We ran r²SCAN on Fe3Ni12Zn (space group No. 123) and found that its strain at the best simple match to Si(111) is 9.4 %.